Relaxed structures from a DFT study of N on O's site near the interface of amorphous HfO2 on amorphous SiO2

They can include metastable forms and reference structures, such as a clean host or a free molecule. Learned potentials proposed many of the starting structures, and made any amorphous part.

A periodic cell (Hf40NO149Si35, charge +5), relaxed in r2SCAN:
225
Lattice="11 0 0 0 11 0 0 0 24.3671" pbc="T T T"
Si 7.943 2.329 0.117
Hf 3.212 10.807 0.096
O 7.052 3.733 0.187
O 0.599 8.654 0.325
O 1.24 3.203 0.559
O 6.956 1.232 0.884
O 9.309 2.745 0.948
Hf 10.605 4.606 0.886
Hf 4.267 7.555 0.885
O 8.807 5.78 1.062
Hf 10.723 10.282 1.129
O 1.53 0.254 1.201
O 6.184 8.016 1.185
O 8.969 8.657 1.3
Hf 7.196 10.009 1.412
O 3.833 0.818 1.849
O 9.011 0.12 1.895
O 3.148 9.059 2.021
Hf 2.107 2.048 2.131
O 0.611 5.857 2.171
Hf 5.616 1.877 2.512
O 4.102 3.267 2.533
O 3.429 6.555 2.537
Hf 7.801 4.896 2.573
O 0.204 9.099 2.838
O 5.699 10.648 2.816
O 7.354 2.941 2.887
O 0.228 1.511 2.969
Hf 9.253 1.86 2.99
O 9.704 4.133 3.009
Hf 1.713 7.713 3.143
Hf 9.346 8.246 3.299
O 7.57 9.166 3.271
O 5.954 5.326 3.453
Hf 3.654 10.385 3.461
O 1.552 3.483 3.658
Hf 3.942 4.945 3.724
O 8.259 6.485 3.853
Hf 0.267 5.046 4.034
O 2.633 1.034 4.053
O 8.192 0.58 4.295
O 10.96 7.14 4.32
O 5.554 1.495 4.466
O 2.736 8.67 4.584
Hf 6.618 10.168 4.715
O 2.125 5.767 4.76
Hf 1.11 1.961 5.09
O 9.996 2.374 5.095
O 9.275 8.963 5.246
Hf 6.664 6.225 5.261
O 6.08 8.216 5.319
O 4.582 10.248 5.264
O 3.736 3.596 5.439
O 4.561 6.15 5.498
O 0.213 0.144 5.579
O 7.399 4.42 5.746
O 10.216 5.251 5.754
Hf 9.184 0.364 6.012
Hf 4.382 1.711 6.009
Hf 4.183 8.259 6.103
Hf 10.016 7.344 6.166
Hf 9.038 3.676 6.388
Hf 2.727 5.063 6.631
O 7.293 10.631 6.603
O 2.394 1.145 6.659
O 1.228 3.405 6.667
O 8.163 6.776 6.864
O 0.481 8.309 7.095
O 8.468 1.86 7.15
O 5.891 2.591 7.267
Hf 0.899 10.387 7.259
O 4.831 0.429 7.576
O 3.347 6.87 7.574
O 2.669 9.49 7.63
O 9.82 10.383 7.755
O 1.168 5.767 7.92
O 5.114 8.723 7.881
Hf 6.775 0.834 8.109
O 3.505 3.797 8.148
O 5.89 5.784 8.132
O 9.425 4.38 8.247
Hf 2.001 2.332 8.392
Hf 1.736 7.695 8.645
O 0.618 0.863 8.664
Hf 5.47 3.816 8.749
Hf 7.903 6.06 8.738
Hf 4.062 10.278 9.034
Hf 10.98 4.978 9.34
O 9.81 6.753 9.262
Hf 5.025 7.335 9.252
O 3.206 1.155 9.481
O 8.25 1.061 9.569
O 6.109 10.399 9.585
O 7.315 4.284 9.674
O 7.023 7.567 9.731
O 0.464 9.195 9.677
Hf 10.027 10.965 9.682
O 3.271 8.316 9.798
O 1.241 3.456 9.947
O 5.594 2.312 10.055
O 4.378 5.372 10.23
O 1.102 6.51 10.484
Hf 8.402 2.809 10.631
O 9.073 9.439 10.714
Hf 10.351 7.861 10.854
O 10.224 1.508 11.022
O 9.955 4.122 11.011
Hf 7.056 9.349 11.04
N 3.616 5.133 11.218
Hf 4.16 1.638 11.348
O 5.161 8.302 11.293
O 3.946 10.584 11.273
O 3.658 4.017 11.695
Hf 0.383 2.864 11.845
O 8.903 6.834 11.817
O 2.312 1.967 12.219
Si 4.17 9.254 12.19
O 7.191 10.912 12.19
O 7.701 2.51 12.367
Hf 1.897 6.251 12.453
O 0.346 7.54 12.698
O 2.75 8.678 12.831
O 5.312 1.589 12.895
Si 6.898 1.26 13.047
O 7.133 8.212 12.996
O 0.909 4.618 13.167
Si 8.261 7.044 13.261
O 5.064 9.664 13.488
O 3.391 6.284 13.631
O 0.348 2.071 13.683
Si 1.85 1.508 13.778
O 1.977 10.919 13.766
O 7.635 5.759 13.983
Si 10.888 7.646 14.309
O 9.309 7.782 14.28
Si 6.168 8.757 14.26
Si 2.178 9.425 14.254
O 7.394 1.092 14.562
O 9.622 4.281 14.575
Si 0.181 4.663 14.734
O 5.508 7.415 14.821
O 0.747 8.893 14.784
O 2.821 2.143 14.862
O 5.047 4.739 14.88
Si 4.406 6.22 14.885
O 0.444 6.276 14.943
Si 8.258 4.906 15.236
O 7.178 9.563 15.193
O 3.216 9.198 15.43
Si 7.774 0.012 15.692
O 7.213 3.849 15.863
O 9.355 0.05 16.039
O 0.778 3.925 16.003
O 5.009 2.381 16.225
Si 5.609 3.881 16.159
Si 3.47 1.912 16.348
O 3.584 6.387 16.255
O 8.706 5.941 16.394
O 3.225 0.398 16.81
O 0.442 1.401 16.85
Si 3.533 9.826 16.898
O 7.075 0.324 17.103
O 5.097 9.688 17.144
Si 1.025 2.879 17.248
Si 10.081 0.66 17.371
O 2.631 2.829 17.382
O 5.085 4.633 17.512
Si 4.344 6.08 17.662
O 5.551 7.128 17.826
Si 8.994 5.855 17.987
O 2.738 9.006 18.012
Si 6.285 10.285 18.035
O 9.241 1.802 18.17
O 10.369 6.641 18.302
O 8.957 4.323 18.429
O 7.166 9.014 18.516
O 10.293 10.496 18.476
O 0.335 3.318 18.642
O 3.256 6.426 18.803
O 7.88 6.536 18.891
Si 6.655 7.534 18.919
Si 9.763 3.081 19.018
Si 2.719 7.922 19.216
O 5.836 0.091 19.354
Si 10.717 7.312 19.734
O 1.215 7.848 19.695
Si 9.79 10.191 19.995
O 9.797 8.584 20.159
O 6.044 7.385 20.403
O 3.646 8.456 20.447
O 8.318 10.765 20.357
Si 6.855 0.423 20.561
O 9.488 2.901 20.614
O 7.007 2.02 20.709
O 10.555 6.156 20.879
O 10.825 10.923 21.028
Si 4.716 7.576 21.285
Si 8.154 2.803 21.526
O 3.986 6.204 21.725
O 6.141 10.846 21.898
O 7.635 4.264 21.989
Si 10.736 6.527 22.437
Si 0.346 0.338 22.482
O 0.9 1.879 22.541
O 1.1 7.46 22.461
O 5.266 8.396 22.592
O 2.519 4.103 22.748
O 5.109 4.12 22.85
O 1.653 10.284 22.843
Si 3.811 5.096 22.896
O 8.342 1.999 22.956
O 9.458 7.357 22.955
Si 6.022 9.752 23.036
Si 6.605 4.597 23.19
Si 1.941 2.758 23.428
Si 1.534 8.669 23.402
O 10.879 5.265 23.466
O 6.686 6.138 23.575
O 10.344 0.035 23.692
O 7.46 9.405 23.726
O 3.101 1.716 23.889
O 3.083 8.668 23.91
Hf 8.042 7.41 24.243
O 3.802 5.914 24.296
O 5.206 10.324 24.346

A periodic cell (Hf40NO149Si35, charge +4, net moment 1 μB), relaxed in r2SCAN:
225
Lattice="11 0 0 0 11 0 0 0 24.3671" pbc="T T T"
Hf 7.924 7.414 0.008
Si 7.789 2.414 0.061
Hf 3.224 10.847 0.118
O 1.127 3.257 0.552
O 0.802 8.674 0.747
O 6.82 1.328 0.864
O 9.135 2.847 0.926
Hf 10.433 4.589 0.929
Hf 4.243 7.563 0.9
O 1.556 0.28 1.176
O 6.146 8.04 1.21
O 8.62 5.829 1.288
O 8.92 8.754 1.344
Hf 10.654 10.562 1.331
Hf 7.102 10.107 1.415
O 3.807 0.928 1.842
O 8.81 0.225 1.901
O 3.216 9.216 1.934
Hf 2.02 2.074 2.099
O 0.545 5.907 2.097
O 3.296 6.67 2.509
O 10.995 1.432 2.576
Hf 5.526 1.979 2.553
O 4.037 3.397 2.554
Hf 1.513 7.97 2.803
O 7.245 3.058 2.875
O 5.664 10.791 2.855
Hf 9.118 1.952 2.986
Hf 7.784 5.016 2.963
O 0.032 9.386 2.996
O 9.696 4.147 3.072
Hf 9.224 8.379 3.32
O 7.45 9.248 3.304
Hf 3.595 10.469 3.477
O 1.373 3.411 3.643
O 5.894 5.543 3.559
Hf 3.91 5.095 3.699
O 2.372 0.993 3.906
Hf 0.302 5.146 3.982
O 8.283 6.684 4.127
O 10.947 7.234 4.197
O 8.112 0.675 4.327
O 2.626 8.739 4.417
O 5.395 1.6 4.543
O 2.087 5.684 4.823
Hf 6.542 10.245 4.78
O 10.024 2.353 5.036
Hf 1.16 2.03 5.183
O 4.533 10.209 5.236
O 3.71 3.735 5.345
O 7.57 4.452 5.328
O 9.284 9.102 5.279
O 6.05 8.24 5.356
O 4.464 6.232 5.544
Hf 6.573 6.299 5.518
O 0.272 0.208 5.576
O 10.271 5.284 5.734
Hf 9.203 0.344 5.975
Hf 4.063 8.34 6.043
Hf 9.97 7.356 6.051
Hf 4.525 2.083 6.225
Hf 9.067 3.682 6.292
O 2.604 1.313 6.573
Hf 2.77 5.121 6.648
O 7.323 10.682 6.632
O 1.089 3.341 6.83
O 8.182 6.781 6.89
O 8.556 1.874 7.134
O 0.488 8.173 7.071
Hf 0.874 10.234 7.152
O 6.095 2.81 7.414
O 2.719 9.52 7.515
O 4.981 0.549 7.565
O 3.35 6.914 7.577
O 9.875 10.34 7.719
O 5.124 8.763 7.818
O 3.61 3.643 7.948
O 1.218 5.699 7.937
O 5.96 5.755 7.971
Hf 6.905 0.94 8.181
O 9.289 4.378 8.198
Hf 2.037 2.251 8.393
O 0.826 0.649 8.61
Hf 1.747 7.628 8.685
Hf 7.933 6.076 8.78
Hf 4.155 10.325 8.95
Hf 5.425 3.912 8.972
Hf 10.963 4.833 9.233
Hf 5.014 7.372 9.193
O 9.856 6.633 9.3
O 3.417 1.251 9.477
O 8.506 1.102 9.626
O 6.209 10.411 9.559
O 7.031 7.591 9.677
O 3.297 8.414 9.73
O 0.495 9.044 9.675
Hf 10.167 10.818 9.701
O 1.266 3.379 9.928
O 7.195 4.523 9.916
O 4.054 5.597 9.901
O 6.057 2.204 10.004
O 1.125 6.385 10.425
Hf 8.123 2.831 10.633
O 9.13 9.303 10.694
O 4.254 3.773 10.936
O 9.922 3.795 10.872
Hf 10.418 7.722 10.896
N 3.587 4.919 10.95
Hf 7.113 9.326 11.006
O 10.792 0.979 11.154
O 5.208 8.295 11.221
O 4.032 10.601 11.222
Hf 4.263 1.659 11.358
Hf 0.394 2.658 11.797
O 8.961 6.668 11.81
Si 4.233 9.259 12.125
O 7.324 10.852 12.203
O 2.477 2.055 12.279
Hf 1.978 5.935 12.321
O 7.888 2.409 12.476
O 0.501 7.316 12.676
O 2.84 8.703 12.777
O 5.455 1.562 12.873
O 7.211 8.136 12.955
Si 7.017 1.17 13.095
O 0.91 4.51 13.199
Si 8.34 6.974 13.249
O 5.171 9.631 13.414
O 3.402 6.193 13.553
O 0.44 2.026 13.704
Si 1.957 1.515 13.797
O 2.1 10.927 13.775
O 7.698 5.734 14.029
O 9.438 7.743 14.183
Si 6.218 8.674 14.198
Si 2.271 9.402 14.187
Si 0.018 7.532 14.265
O 7.412 0.963 14.634
O 9.641 4.209 14.672
O 5.512 7.342 14.722
O 0.846 8.824 14.682
Si 0.208 4.58 14.776
Si 4.412 6.153 14.818
O 2.893 2.152 14.909
O 5.056 4.671 14.866
O 0.446 6.186 15.024
O 7.199 9.427 15.21
Si 8.295 4.895 15.302
O 3.301 9.167 15.38
Si 7.787 10.866 15.75
O 7.225 3.861 15.925
O 0.835 3.839 16.032
O 9.366 10.937 16.107
Si 5.614 3.846 16.17
O 3.598 6.365 16.189
O 5.066 2.327 16.269
Si 3.524 1.866 16.386
O 8.73 5.963 16.437
O 3.266 0.342 16.793
O 0.463 1.327 16.875
Si 3.513 9.762 16.876
O 7.073 0.146 17.157
Si 1.064 2.797 17.277
O 5.038 9.572 17.277
Si 10.095 0.608 17.407
O 2.667 2.74 17.442
O 5.016 4.581 17.498
Si 4.317 6.049 17.616
O 5.576 7.031 17.808
O 2.586 8.955 17.907
Si 9.022 5.853 18.029
Si 6.238 10.185 18.135
O 9.246 1.776 18.16
O 9.025 4.304 18.404
O 10.379 6.652 18.384
O 10.325 10.493 18.557
O 0.37 3.242 18.668
O 3.205 6.421 18.726
O 7.073 8.923 18.706
O 7.884 6.473 18.95
Si 9.787 3.046 19.015
Si 6.604 7.402 18.987
Si 2.677 7.918 19.151
O 5.814 0.092 19.395
Si 10.717 7.326 19.819
O 1.233 7.827 19.8
Si 9.783 10.199 20.063
O 9.788 8.593 20.221
O 3.705 8.513 20.268
O 5.924 7.122 20.424
O 8.307 10.788 20.367
Si 6.854 0.472 20.57
O 7.015 2.07 20.643
O 9.499 2.898 20.61
O 10.521 6.202 20.983
O 10.797 10.904 21.128
Si 4.63 7.61 21.247
Si 8.143 2.848 21.497
O 3.712 6.39 21.78
O 7.615 4.325 21.887
O 6.173 10.968 21.951
Si 10.583 6.572 22.548
O 5.241 8.516 22.457
Si 0.287 0.318 22.591
O 0.836 1.861 22.604
O 5.031 4.287 22.579
O 0.927 7.508 22.724
O 2.427 4.154 22.765
O 8.3 2.043 22.929
Si 3.708 5.177 22.864
Si 6.526 4.678 23.038
O 9.326 7.419 23.049
Si 6.02 9.805 23.018
O 1.571 10.253 23.001
Si 1.865 2.8 23.453
O 10.65 5.26 23.514
O 6.644 6.207 23.483
Si 1.497 8.67 23.639
O 7.415 9.416 23.753
O 10.278 10.998 23.789
O 3.046 1.782 23.915
O 3.099 8.644 23.903
O 3.819 5.895 24.316
O 5.202 10.349 24.344
O 6.86 3.751 24.357

A periodic cell (Hf40NO149Si35, charge +5), relaxed in HSE06:
225
Lattice="11 0 0 0 11 0 0 0 24.3671" pbc="T T T"
Si 7.932 2.337 0.12
Hf 3.217 10.812 0.096
O 7.043 3.74 0.189
O 0.596 8.665 0.304
O 1.235 3.199 0.553
O 6.953 1.239 0.887
O 9.295 2.758 0.949
Hf 10.609 4.609 0.873
Hf 4.267 7.555 0.888
O 8.814 5.781 1.056
Hf 10.73 10.282 1.121
O 1.538 0.248 1.202
O 6.179 8.026 1.175
O 8.964 8.659 1.291
Hf 7.198 10.006 1.408
O 9.016 0.121 1.883
O 3.839 0.812 1.853
O 3.158 9.052 2.032
Hf 2.108 2.041 2.132
O 0.616 5.843 2.165
Hf 5.613 1.872 2.521
O 4.1 3.261 2.542
O 3.429 6.552 2.535
Hf 7.804 4.882 2.553
O 0.205 9.079 2.821
O 5.712 10.656 2.819
O 7.353 2.934 2.889
O 0.224 1.512 2.965
Hf 9.253 1.855 2.981
O 9.706 4.129 2.999
Hf 1.722 7.707 3.152
Hf 9.35 8.238 3.288
O 7.574 9.159 3.261
O 5.964 5.322 3.438
Hf 3.658 10.383 3.466
O 1.55 3.471 3.662
Hf 3.95 4.947 3.724
O 8.265 6.472 3.833
O 2.611 1.017 4.035
Hf 0.27 5.037 4.021
O 8.197 0.575 4.29
O 10.963 7.129 4.309
O 5.524 1.49 4.476
O 2.737 8.664 4.588
Hf 6.628 10.152 4.712
O 2.129 5.758 4.755
Hf 1.11 1.954 5.085
O 9.993 2.371 5.097
Hf 6.68 6.224 5.235
O 9.278 8.937 5.232
O 4.601 10.206 5.246
O 6.105 8.206 5.333
O 3.747 3.617 5.439
O 4.577 6.16 5.478
O 0.212 0.148 5.587
O 7.395 4.425 5.75
O 10.223 5.243 5.743
Hf 9.184 0.38 6.008
Hf 4.397 1.752 6.038
Hf 4.201 8.244 6.095
Hf 10.017 7.329 6.156
Hf 9.034 3.681 6.385
O 2.411 1.159 6.649
Hf 2.715 5.054 6.634
O 7.305 10.637 6.593
O 1.234 3.401 6.671
O 8.172 6.762 6.867
O 8.47 1.865 7.149
O 0.474 8.293 7.099
O 5.901 2.591 7.296
Hf 0.885 10.365 7.258
O 4.839 0.424 7.57
O 3.34 6.864 7.561
O 2.655 9.486 7.648
O 9.82 10.39 7.748
O 1.173 5.763 7.94
O 5.102 8.713 7.887
Hf 6.78 0.822 8.107
O 3.51 3.777 8.135
O 9.426 4.394 8.237
O 5.884 5.776 8.17
Hf 2.003 2.319 8.39
Hf 1.743 7.691 8.646
O 0.631 0.841 8.663
Hf 7.901 6.051 8.739
Hf 5.467 3.812 8.78
Hf 4.061 10.274 9.027
Hf 10.973 4.976 9.348
O 9.8 6.738 9.286
Hf 5.027 7.332 9.265
O 3.215 1.153 9.486
O 8.251 1.057 9.564
O 6.107 10.395 9.584
O 7.324 4.269 9.672
O 7.023 7.564 9.736
O 0.455 9.184 9.67
Hf 10.027 10.96 9.678
O 3.274 8.307 9.802
O 1.231 3.444 9.936
O 5.587 2.318 10.083
O 4.367 5.373 10.255
O 1.089 6.504 10.504
Hf 8.396 2.792 10.644
O 9.071 9.44 10.707
Hf 10.347 7.864 10.857
O 10.217 1.496 11.02
O 9.954 4.099 11.003
Hf 7.055 9.348 11.042
N 3.6 5.124 11.22
O 5.165 8.302 11.301
O 3.944 10.572 11.272
Hf 4.158 1.622 11.361
O 3.635 4.014 11.682
Hf 0.386 2.848 11.834
O 8.916 6.84 11.843
O 2.309 1.95 12.232
Si 4.175 9.251 12.197
O 7.197 10.909 12.188
O 7.701 2.498 12.38
Hf 1.873 6.256 12.476
O 0.35 7.584 12.698
O 5.316 1.574 12.899
O 2.764 8.684 12.857
O 7.147 8.22 13.007
Si 6.899 1.248 13.052
O 0.897 4.597 13.142
Si 8.27 7.052 13.28
O 5.077 9.667 13.483
O 3.395 6.272 13.613
O 0.341 2.084 13.683
Si 1.829 1.495 13.783
O 1.901 10.905 13.751
O 7.637 5.773 13.999
Si 10.896 7.649 14.31
O 9.32 7.781 14.302
Si 6.17 8.758 14.26
Si 2.176 9.434 14.266
O 7.393 1.073 14.565
O 9.611 4.28 14.558
Si 0.172 4.643 14.706
O 5.498 7.417 14.801
O 0.774 8.862 14.827
O 2.809 2.093 14.875
O 5.048 4.742 14.874
Si 4.404 6.219 14.869
O 0.469 6.257 14.878
Si 8.259 4.904 15.238
O 7.17 9.555 15.209
O 3.228 9.275 15.435
Si 7.769 0.003 15.702
O 7.205 3.858 15.864
O 0.761 3.928 15.987
O 9.348 0.054 16.052
O 4.991 2.396 16.227
Si 5.601 3.889 16.155
O 3.583 6.393 16.236
Si 3.457 1.922 16.367
O 8.735 5.919 16.396
O 3.221 0.428 16.886
O 0.43 1.418 16.852
Si 3.523 9.857 16.923
O 7.07 0.319 17.108
Si 1.009 2.896 17.241
O 5.08 9.706 17.178
Si 10.074 0.676 17.376
O 2.613 2.861 17.372
O 5.078 4.645 17.502
Si 4.337 6.088 17.644
O 5.542 7.135 17.814
Si 8.997 5.857 17.992
O 2.716 9.007 18.002
Si 6.276 10.298 18.053
O 9.237 1.819 18.171
O 10.368 6.644 18.308
O 8.941 4.336 18.459
O 7.138 9.023 18.544
O 10.297 10.52 18.483
O 0.321 3.339 18.632
O 3.246 6.43 18.778
O 7.876 6.558 18.864
Si 6.64 7.534 18.912
Si 9.756 3.092 19.024
Si 2.713 7.921 19.201
O 5.845 0.121 19.363
Si 10.718 7.321 19.735
O 1.217 7.844 19.692
Si 9.799 10.204 19.998
O 9.808 8.598 20.151
O 6.032 7.349 20.391
O 3.651 8.45 20.422
O 8.328 10.778 20.358
Si 6.868 0.437 20.567
O 9.491 2.905 20.62
O 7.017 2.031 20.718
O 10.558 6.17 20.88
O 10.836 10.926 21.031
Si 4.712 7.572 21.269
Si 8.161 2.813 21.534
O 3.975 6.21 21.725
O 6.157 10.855 21.899
O 7.643 4.271 21.997
Si 10.744 6.539 22.435
Si 0.366 0.344 22.478
O 0.927 1.879 22.529
O 1.105 7.472 22.455
O 5.263 8.411 22.56
O 2.53 4.103 22.754
O 5.115 4.132 22.838
O 1.669 10.287 22.837
Si 3.816 5.102 22.893
O 8.34 2.012 22.964
O 9.465 7.362 22.95
Si 6.023 9.754 23.025
Si 6.607 4.604 23.189
Si 1.949 2.76 23.431
Si 1.541 8.677 23.396
O 10.89 5.279 23.461
O 6.691 6.14 23.577
O 10.368 0.049 23.688
O 7.454 9.399 23.72
O 3.103 1.725 23.909
O 3.083 8.672 23.919
Hf 8.049 7.414 24.233
O 3.813 5.917 24.291
O 5.206 10.328 24.329

A periodic cell (Hf40NO149Si35, charge +5), relaxed in HSE06:
225
Lattice="11 0 0 0 11 0 0 0 24.3671" pbc="T T T"
Si 7.947 2.322 0.127
Hf 3.234 10.826 0.058
O 7.047 3.721 0.213
O 0.573 8.668 0.278
O 1.25 3.191 0.546
O 6.972 1.217 0.887
O 9.31 2.743 0.95
Hf 10.624 4.601 0.872
Hf 4.268 7.547 0.886
O 8.83 5.765 1.052
Hf 10.754 10.28 1.134
O 1.569 0.231 1.19
O 6.181 8.021 1.181
O 8.967 8.635 1.297
Hf 7.213 9.979 1.415
O 3.855 0.792 1.833
O 9.03 0.098 1.892
Hf 2.13 2.029 2.12
O 3.157 9.002 2.053
O 0.631 5.822 2.17
Hf 5.629 1.85 2.5
O 4.115 3.238 2.525
Hf 7.814 4.86 2.543
O 3.45 6.516 2.536
O 0.229 9.045 2.814
O 5.714 10.614 2.806
O 0.243 1.481 2.949
O 7.371 2.914 2.892
Hf 9.267 1.835 2.985
O 9.716 4.114 2.996
Hf 1.75 7.669 3.173
Hf 9.37 8.214 3.29
O 7.59 9.139 3.273
Hf 3.675 10.354 3.449
O 5.98 5.287 3.454
O 1.564 3.447 3.646
Hf 3.964 4.91 3.728
O 8.27 6.447 3.832
O 2.643 1.001 4.025
Hf 0.281 5.011 4.026
O 8.211 0.555 4.291
O 10.975 7.101 4.312
O 5.56 1.45 4.442
O 2.76 8.638 4.609
Hf 6.636 10.145 4.71
O 2.144 5.731 4.752
Hf 1.122 1.924 5.066
O 10.008 2.356 5.085
Hf 6.687 6.216 5.236
O 9.301 8.914 5.229
O 6.091 8.198 5.339
O 4.598 10.222 5.255
O 3.767 3.564 5.431
O 4.579 6.134 5.493
O 0.217 0.121 5.562
O 10.226 5.222 5.741
O 7.388 4.436 5.838
Hf 9.193 0.355 6.014
Hf 4.398 1.649 5.991
Hf 4.202 8.225 6.127
Hf 10.028 7.308 6.16
Hf 9.046 3.657 6.39
O 2.406 1.102 6.626
O 1.269 3.374 6.639
Hf 2.749 5.018 6.632
O 7.313 10.615 6.592
O 8.171 6.776 6.861
O 0.501 8.26 7.089
O 8.491 1.844 7.156
O 5.909 2.505 7.199
Hf 0.914 10.335 7.225
O 4.836 0.365 7.571
O 3.362 6.824 7.59
O 2.683 9.436 7.639
O 9.851 10.353 7.728
O 5.124 8.65 7.94
O 1.203 5.731 7.951
Hf 6.775 0.794 8.121
O 3.543 3.755 8.136
O 9.471 4.373 8.219
O 5.876 5.748 8.167
Hf 2.019 2.289 8.356
O 0.661 0.801 8.631
Hf 5.539 3.757 8.672
Hf 7.906 6.033 8.716
Hf 1.742 7.658 8.657
Hf 4.074 10.224 9.034
O 9.792 6.723 9.257
Hf 5.012 7.263 9.298
Hf 10.99 4.963 9.354
O 8.285 1.008 9.548
O 3.225 1.124 9.463
O 7.375 4.209 9.587
O 6.115 10.365 9.586
O 0.465 9.161 9.658
Hf 10.059 10.935 9.657
O 7.01 7.505 9.76
O 3.267 8.252 9.82
O 1.205 3.385 9.871
O 5.672 2.218 9.952
O 4.658 5.026 10.42
O 1.045 6.492 10.546
Hf 8.448 2.757 10.6
O 9.064 9.431 10.677
Hf 10.329 7.854 10.833
O 10.266 1.494 10.979
O 9.977 4.09 11.006
N 3.897 4.257 11.046
Hf 7.058 9.325 11.038
Hf 4.211 1.622 11.28
O 5.159 8.298 11.309
O 3.945 10.568 11.26
O 2.929 4.76 11.561
Hf 0.43 2.852 11.813
O 8.914 6.84 11.864
O 2.437 2.097 12.229
Si 4.169 9.253 12.199
O 7.199 10.892 12.182
O 7.744 2.48 12.335
Hf 1.773 6.271 12.587
O 0.308 7.709 12.672
O 5.348 1.614 12.837
O 2.759 8.692 12.867
Si 6.92 1.252 13.018
O 7.14 8.23 13.016
O 0.81 4.567 13.191
Si 8.26 7.063 13.295
O 5.064 9.682 13.488
O 0.4 1.994 13.611
O 3.374 6.288 13.617
O 2.123 10.972 13.722
Si 1.932 1.554 13.75
O 7.614 5.796 14.021
O 9.301 7.797 14.332
Si 10.877 7.768 14.276
Si 6.159 8.776 14.264
Si 2.204 9.485 14.257
O 7.391 1.095 14.541
O 9.592 4.345 14.645
Si 0.147 4.713 14.739
O 0.528 6.351 14.762
O 5.481 7.436 14.805
O 0.743 9.001 14.775
O 2.806 2.209 14.896
O 5.025 4.764 14.898
Si 4.381 6.242 14.874
O 7.159 9.581 15.208
Si 8.219 4.955 15.285
O 3.191 9.245 15.469
Si 7.758 0.034 15.689
O 7.181 3.891 15.902
O 0.759 4.03 16.027
O 9.334 0.083 16.052
Si 5.577 3.92 16.186
O 3.568 6.424 16.248
O 4.976 2.424 16.272
Si 3.436 1.966 16.384
O 8.664 5.991 16.435
O 3.184 0.454 16.839
O 0.396 1.488 16.838
Si 3.505 9.887 16.928
O 7.051 0.366 17.088
O 5.066 9.749 17.165
Si 0.986 2.953 17.255
Si 10.057 0.719 17.372
O 2.587 2.886 17.404
O 5.053 4.679 17.529
Si 4.332 6.133 17.654
O 5.557 7.163 17.8
Si 8.964 5.896 18.021
Si 6.267 10.339 18.034
O 2.724 9.075 18.054
O 9.208 1.852 18.169
O 10.353 6.661 18.311
O 8.904 4.368 18.466
O 7.141 9.064 18.511
O 10.3 10.566 18.48
O 0.288 3.381 18.645
O 3.259 6.492 18.797
O 7.872 6.605 18.924
Si 6.635 7.585 18.908
Si 9.723 3.123 19.027
Si 2.705 7.971 19.233
O 5.835 0.146 19.353
Si 10.706 7.342 19.735
O 1.2 7.874 19.686
Si 9.793 10.23 19.989
O 9.795 8.623 20.139
O 8.321 10.803 20.342
O 6.005 7.434 20.379
O 3.607 8.476 20.489
Si 6.855 0.44 20.564
O 9.461 2.923 20.621
O 6.988 2.033 20.746
O 10.557 6.185 20.875
O 10.821 10.939 21.038
Si 4.697 7.586 21.286
Si 8.141 2.816 21.545
O 4.002 6.193 21.708
O 6.152 10.813 21.88
O 7.626 4.271 22.02
Si 10.754 6.538 22.435
O 1.115 7.47 22.449
Si 0.362 0.35 22.482
O 0.926 1.884 22.522
O 5.262 8.383 22.599
O 2.524 4.107 22.733
O 1.669 10.292 22.822
O 5.104 4.12 22.873
Si 3.811 5.101 22.887
O 9.467 7.351 22.947
O 8.342 2.007 22.967
Si 6.033 9.735 23.029
Si 6.596 4.591 23.22
Si 1.952 2.765 23.416
Si 1.539 8.684 23.388
O 10.903 5.277 23.459
O 6.681 6.124 23.62
O 10.379 0.064 23.706
O 7.465 9.384 23.721
O 3.116 1.734 23.882
O 3.076 8.686 23.927
Hf 8.06 7.399 24.237
O 3.783 5.927 24.276
O 5.217 10.328 24.322
